Computed values

According to HSE06, Rb₂CmF₆ in P6̄2m, No. 189 has a calculated minimum direct band gap of 1.95 eV.
According to r²SCAN+rVV10, tellurium disulfide (TeS₂) in C2, No. 5 has a calculated minimum direct band gap of 1.67 eV and a calculated band-gap energy (incl. SOC) of 1.22 eV.
According to HSE06, C₁₁H₁₄CuN₄O₇ in P1̄, No. 2 has a calculated minimum direct band gap of 3.71 eV.
According to HSE06, C₁₂H₁₆Cl₄N₂O₆Pd in P1̄, No. 2 has a calculated minimum direct band gap of 3.10 eV and a calculated band-gap energy (incl. SOC) of 3.00 eV.
At the HSE06 level, Cs4PuF7 in C2/m shows a calculated minimum direct band gap of 3.27 eV.
At the HSE06 level, Ba₂PAt in R3̄m, No. 166 shows a calculated minimum direct band gap of 1.97 eV, a calculated band-gap energy (incl. SOC) of 1.91 eV and a calculated direct gap Eg,dir with spin-orbit coupling included of 1.91 eV.
At the HSE06 level, RbAsIF₃ in P1̄, No. 2 shows a calculated minimum direct band gap of 4.41 eV, a calculated band-gap energy (incl. SOC) of 4.28 eV and a calculated direct gap Eg,dir with spin-orbit coupling included of 4.28 eV.
According to HSE06, Tl₂NiPu₃O₁₂ in C2/m, No. 12 has a calculated minimum direct band gap of 2.13 eV.